DFT results

hybrid DFT (HSE06) gives Ag₂AlTi [Cmcm] a DOS within ~0.4 eV of EF of 0.549 states/eV per atom and a highest phonon frequency at q = 0 for the cell used in the calculation of 280.2 cm⁻¹.